First-principles data

Cd5Hg3Te8 (Fmm2), Ga substituting for Hg (site 1 of 2), 1 in 6
functional: Hartree-Fock
largest local magnetic moment (spin contribution): 0.280 Bohr magnetons

ScIn$_{2}$CrO$_{6}$ (R3, rhombohedral)
functional: r2SCAN+rVV10
largest local magnetic moment (spin contribution): 2.576 Bohr magnetons

potassium chromite (C2/m, monoclinic)
functional: DFT-r2SCAN
largest local magnetic moment (spin contribution): 2.845 Bohr magnetons

WMnAl<sub>2</sub>O<sub>8</sub> (Cmmm), (010) surface plane, film 9.7 angstroms in thickness
functional: AM05
largest local magnetic moment (spin contribution): 2.692 Bohr magnetons

Co5Ni6Cu (Cmmm)
functional: HSEsol
largest local magnetic moment (spin contribution): 2.187 Bohr magnetons

SrCrF$_{4}$ (I4/mcm, tetragonal), neutral Sr interstitial, 24-atom cell
functional: DFT-HSE06
remark: doubtful: two programs disagree under PBEsol
largest local magnetic moment (spin contribution): 4.313 Bohr magnetons

KGeVCl6 (P312), (11-20) surface, 9.8 Å film
functional: r2SCAN+rVV10
remark: doubtful: the result may have an error that comes from the set-up or the analysis
largest local magnetic moment (spin contribution): 1.821 Bohr magnetons

PdNiF$_{6}$ (R$\bar{3}$, rhombohedral)
functional: DFT-HSE06
largest local magnetic moment (spin contribution): 1.795 Bohr magnetons

InGaZnO4 (R3m), Li substituting for In, 1 in 4
functional: DFT-PBEsol
remark: doubtful: this method may have relaxed the cell to another structure than the given one
largest local magnetic moment (spin contribution): 0.268 Bohr magnetons

Sr3Ti2RuO9 (P-3m1)
functional: DFT-HSE06
largest local magnetic moment (spin contribution): 1.498 Bohr magnetons

Ti$_{2}$NbMoSe$_{8}$ (Cm, monoclinic)
functional: DFT-HSE06
largest local magnetic moment (spin contribution): 0.483 Bohr magnetons

YMn3Ga4O12 (Im-3)
functional: mTASK
remark: not the ground state
largest local magnetic moment (spin contribution): 3.968 Bohr magnetons

wolframite-type nickel molybdate(001) slab (P2/c, monoclinic), 4.9 Å film
functional: DFT-PBEsol
remark: not the ground state
largest local magnetic moment (spin contribution): 1.463 Bohr magnetons

SrPS3 (P21/c), Sb substituting for S (site 1 of 3), 1 in 24
functional: DFT-HSE06
remark: doubtful
largest local magnetic moment (spin contribution): 0.288 Bohr magnetons

MgMn$_{5}$O$_{8}$ (I$\bar{4}$m2, tetragonal)
functional: DFT-r2SCAN
remark: not the ground state
largest local magnetic moment (spin contribution): 4.414 Bohr magnetons

MgVO$_{2}$ (C2/m, monoclinic)
functional: MS-PBEl
largest local magnetic moment (spin contribution): 2.479 Bohr magnetons